Simulation summary

Crystal & Space group & System & Functional & Reciprocal of the direction-averaged inverse hole effective mass [m₀] \\
\hline
Mg4ZrN4 & P-43m & +1.5% biaxial strain in the (001) plane & PBEsol & 1.218 \\